Simulation summary

We ran DFT-r2SCAN on FePd in P21/m and found that its elastic shear modulus is 44 GPa and its modulus of elasticity is 121 GPa.
We ran DFT-r2SCAN on Ru2AgGe (ruthenium silver germanide) in P-1 and found that its atomic volume is 14.8 Å³/atom.
We ran r²SCAN+U+rVV10 on Co2ZrNbF12 (cobalt zirconium niobium fluoride) in R-3 and found that its elastic shear modulus is 22 GPa and its modulus of elasticity is 51 GPa.
When Ra2BaIrO6 (radium barium iridium oxide) in R-3 is calculated with DFT-r2SCAN, the density is 8.38 g/cm³, the signed distance to the hull of all other phases (positive above) is -32 meV per atom and the cohesive energy is 5.07 eV per atom.
We ran DFT-r2SCAN on FeTiN2 in R-3m (no spin) and found that its elastic shear modulus is 209 GPa and its modulus of elasticity is 513 GPa.
We ran DFT-r2SCAN on La2HfO5 (lanthanum hafnium oxide) in Pnma and found that its density is 6.79 g/cm³, its signed distance to the hull of all other phases (positive above) is 30 meV per atom and its cohesive energy is 7.32 eV per atom.
We ran DFT-r2SCAN on the Pd-Pt-Au compound PdPt2Au in R-3m and found that its formation energy from the elements is -0.02 eV per atom.
When LiNbO3-type FeInO3 is calculated with DFT-r2SCAN, the elastic shear modulus is 74 GPa and the modulus of elasticity is 194 GPa.
When Co3Ni20B6 (cobalt nickel boride) in Fm-3m is calculated with DFT-r2SCAN, the net magnetization is 0.00 μB per atom.
When the (112) surface of WMoB in P4/mbm is calculated with DFT-r2SCAN, the vacuum work function is 4.02 eV.
We ran DFT-r2SCAN on Y3Fe4B4H2 in I4/mmm and found that its density is 5.76 g/cm³, its signed distance to the hull of all other phases (positive above) is 31 meV per atom, its cohesive energy is 5.10 eV per atom and its density of states at the Fermi level is 0.36 per eV per atom.
We ran r²SCAN+U on Li2Mn3SiO6 in P31m and found that its density is 3.53 g/cm³.